r2SCAN meta-GGA predicts that the Mössbauer hyperfine parameters of 119Sn in SrAgZn<sub>2</sub>Sn intermetallic (Imm2, orthorhombic) has a Sn IS vs. CaSnO<sub>3</sub> or SnO<sub>2</sub> of 1.93 mm/s, an electric quadrupole splitting at the tin nucleus of -0.79 mm/s, a Sn-site V<sub>zz</sub> of 9.53 ×10²¹ V/m² and an asymmetry parameter η of the Sn EFG tensor of 0.18.
r2SCAN+U predicts that ScTaVO6 (P42nm) has a magnetisation μ<sub>0M</sub> of 0.12 T.
r2SCAN meta-GGA gives LaCuZn<sub>2</sub>Al intermetallic (Imm2, orthorhombic) (remark: metallic, and in good metals electrons carry most of the heat) a B/G of 2.52, a longitudinal wave speed c<sub>L</sub> of 4.46 km/s, a transverse speed of sound of 2.27 km/s, a mean sound velocity v<sub>m</sub> of 2.54 km/s, a θ<sub>Debye</sub> of 284 K and a lower limit of lattice thermal conductivity of 0.70 W/mK.
r2SCAN meta-GGA gives NdNiIn<sub>4</sub> intermetallic (Cmcm, orthorhombic) an average partial charge on neodymium by Bader partitioning of 1.39 e, an average partial charge on nickel by Bader partitioning of -0.67 e and an average partial charge on indium by Bader partitioning of -0.18 e.
r2SCAN meta-GGA gives Zr<sub>2</sub>NiRu intermetallic (P4/mmm, tetragonal) a zirconium 4d density of states at the Fermi energy per eV per zirconium atom of 0.50, a nickel 3d density of states at the Fermi energy per eV per nickel atom of 0.49 and a ruthenium 4d density of states at the Fermi energy per eV per ruthenium atom of 0.24.
When Cr2S3 (R-3) is measured, the density is 3.77 g/cm³ (rhombohedral). r2SCAN meta-GGA gives rhombohedral Cr<sub>2</sub>S<sub>3</sub> (R-3, rhombohedral) a rigidity modulus of 55.6 GPa, a Young's modulus of elasticity of 133 GPa, a Poisson ratio of 0.20, a volumetric mass density of 3.86 g/cm^3, a hydrostatic bulk modulus of 73.1 GPa and an A<sub>U</sub> of 0.15.
r2SCAN meta-GGA predicts that Zr<sub>5</sub>Co<sub>4</sub>Zn intermetallic (P4/mmm, tetragonal) has a largest local spin moment inside an integration sphere of 1.56 μ_B.
r2SCAN+U shifted to the HSE06 gap predicts that potassium copper chromium fluoride (KCuCrF<sub>6</sub>) (P2<sub>1</sub>/c, monoclinic) has a long-wavelength refractive index of 1.50, an electronic part of the relative permittivity (ε<sub>el</sub>) of 2.26, a refractive index n (λ = 589 nm) of 1.52, a birefringence in the long-wavelength limit of 0.050, a 589 nm birefringence of 0.056 and an Abbe number (ν<sub>d</sub>) of 48.
r2SCAN meta-GGA gives BaRh<sub>2</sub>Al<sub>5</sub> intermetallic (Immm, orthorhombic) a DOS(E<sub>F</sub>) of 0.43 per eV per atom.
r2SCAN meta-GGA gives ZrTaO4 (I41md) a volumetric mass density of 7.55 g/cm^3.
r2SCAN+rVV10 gives francium sodium holmium bromide (Fr<sub>2</sub>NaHoBr<sub>6</sub>) (Fm-3m, cubic) (remark: 4f levels left out) an E_above_hull of 0.0 meV atom⁻¹, a volumetric mass density of 5.22 g/cm^3 and a ΔE<sub>f</sub> with SOC of -2.084 eV/atom.
r2SCAN+rVV10 gives Mo<sub>2</sub>CrSe<sub>2</sub>S<sub>4</sub> (R3m, rhombohedral) an energy separation to the next valence band of the same spin of 0.18 eV.
r2SCAN meta-GGA predicts that ScPt<sub>2</sub>Zn<sub>2</sub> intermetallic (P2<sub>1</sub>/m, monoclinic) has a DOS(E<sub>F</sub>) of 0.38 per eV per atom.
r2SCAN+U gives CsLiUCl5 (C2/c) an electron effective mass m* of 11.00 m_0.
r2SCAN meta-GGA gives HfTi<sub>3</sub>Ru<sub>4</sub> intermetallic (Pmmm, orthorhombic) an absorption cross section per unit volume of a small sphere in water from 400 to 700 nm of 7.2 μm²/μm³ and an absorption cross section per unit volume of a small sphere in water from 700 to 1350 nm of 3.1 μm²/μm³.
r2SCAN meta-GGA gives CaBi2SnO8 (Cmmm) a rigidity modulus of 65.7 GPa, a Young's modulus of elasticity of 171 GPa, a Poisson ratio of 0.30, a volumetric mass density of 7.19 g/cm^3, a hydrostatic bulk modulus of 141 GPa and an A<sub>U</sub> of 2.5.
r2SCAN+rVV10 predicts that Ba<sub>2</sub>RhCu<sub>2</sub> intermetallic (R-3m, rhombohedral) has a Cu-site V<sub>zz</sub> of 7.54 ×10²¹ V/m², an asymmetry parameter η of the Cu EFG tensor of 0.00, a size of the Cu NMR quadrupolar coupling C<sub>Q</sub> of 40.1 MHz and a highest Cu NQR frequency of 20.1 MHz.
HSE06 hybrid DFT predicts that 1T-TiSeS (P3m1) has a computed minimum vertical gap between the valence and conduction bands of 0.68 eV and a computed energy gap including spin-orbit interaction of 0.00 eV.
r2SCAN shifted to the HSE06 gap predicts that delafossite RhAgO<sub>2</sub> has a computed energy difference ΔE (absorption onset minus band gap) of 0.34 eV, a direct absorption onset at α = 10 μm⁻¹ of 2.55 eV, a direct contribution to the absorption coefficient at 589 nm of 0.00 per μm and an ideal solar cell efficiency η (thickness L = 0.5 μm, direct absorption) of 11.2 %.
r2SCAN meta-GGA predicts that Ta<sub>4</sub>MnFe<sub>3</sub> intermetallic (P4/mmm, tetragonal) has a rigidity modulus of 95.6 GPa, a Young's modulus of elasticity of 251 GPa, a Poisson ratio of 0.31, a volumetric mass density of 13.7 g/cm^3, a hydrostatic bulk modulus of 223 GPa and an A<sub>U</sub> of 0.18.
r2SCAN meta-GGA gives Ta3Mn2Fe (P4/mmm) a mean atomic volume of 14 Å³/atom.
r2SCAN meta-GGA gives CoPt<sub>12</sub>Sn<sub>3</sub> intermetallic (P4/mmm, tetragonal) a mean Co Bader volume of 9.9 Å³, a mean Pt Bader volume of 17.0 Å³ and a mean Sn Bader volume of 13.5 Å³.
r2SCAN+rVV10 shifted to the HSE06 gap predicts that C<sub>4</sub>H<sub>11</sub>N<sub>9</sub>O<sub>8</sub> (P-1, triclinic) has a long-wavelength refractive index of 1.74, an electronic part of the relative permittivity (ε<sub>el</sub>) of 3.03, a refractive index n (λ = 589 nm) of 1.80, a birefringence in the long-wavelength limit of 0.508, a 589 nm birefringence of 0.598 and an Abbe number (ν<sub>d</sub>) of 15.
r2SCAN meta-GGA predicts that Cr3CAs (Cmcm) has a slope of ln(magnetic moment) vs. ln(volume) of 1.53 and a hydrostatic bulk modulus of 107 GPa.